First-principles data

We ran optPBE-vdW on a (1 0 0)-oriented Ba$_{2}$InO$_{3}$F surface in P4/nmm (film thickness 4.2 Å) and found that its electron affinity (EA) is 2.89 eV.